Computed values

Calculations on Mo4TaW (P-3m1) with r²SCAN yield a resistivity at 300 K of 4.9 μΩ cm.
Calculations on NbRu2Ta3W2 (Pmm2) with HSE06 yield a computed band gap of 0.00 eV.
Calculations on Cd6Ga2N (Fm-3m) with PBEsol yield a lowest optical phonon at the zone centre (negative if imaginary) of -27.24 cm⁻¹.
Calculations on AuSn2 (Pnnm) (biaxially strained by +4.5% in the (010) plane) with r²SCAN yield a density of states within about 0.2 eV of the Fermi level of 0.420 states/eV per atom and a mean in-plane stress, positive in tension of 0.559 GPa.
Calculations on MoS5TeW2 (Cm) with r2SCAN+D3(BJ) (remark: doubtful) yield an electron effective mass of 0.67 m_e.
With PET-MAD-S 1.6 (machine-learned potential), we obtain for AlCa2O6V (Fm-3m) a volume of 10.3 Å³/atom.
With PBEsol, we obtain for B5PAs2Sb2 (Imm2) a shear modulus (Hill average) of 110.7 GPa, a Young's modulus (Hill average) of 258.0 GPa, a Poisson's ratio (Hill average) of 0.165, a Vickers hardness (empirical estimate) of 16.72 GPa and a longitudinal speed of sound in a polycrystal of 7.154 km/s.
With PBEsol, we obtain for AlAsGa2N2 (P3m1) (remark: without LO-TO splitting) a highest zone-center phonon of 682 cm-1.
Calculations on SrCuAgPbSSe3 (P1) with PBEsol yield a bulk modulus of 37 GPa.
With PBEsol+D3, we obtain for AsGeRb (P3m1) (remark: without LO-TO splitting) a highest zone-center phonon of 257 cm-1.
With MS2, we obtain for CuIr (R-3m) a density of states within about 0.2 eV of the Fermi level of 1.110 states/eV per atom and a mean Fermi velocity of 3.929 10⁵ m/s.
Calculations on Al3As2InP2 (Amm2) (+3.6% [100] uniaxial strain) with LDA yield an energy relative to the unstrained cell of 9.153 meV/atom and a uniaxial stress, positive in tension of 3.625 GPa.
Calculations on Cs2Rb2AuIBr2 (Cmmm) with PBEsol (remark: doubtful: two programs disagree under PBEsol) yield a hole mass (harmonic mean over directions) of 1.279 m_e.
Calculations on ScAl4AgSe8 (R3m) with r²SCAN yield a volume of 22.6 Å³/atom.
Calculations on Ga2MnNi3 (P-3m1) with HSE06 (remark: doubtful; without LO-TO splitting) yield a highest zone-center phonon of 264 cm-1.
With PBEsol, we obtain for PbSe2Te3Zn4 (R3m) a hole mass (harmonic mean over directions) of 0.289 m_e.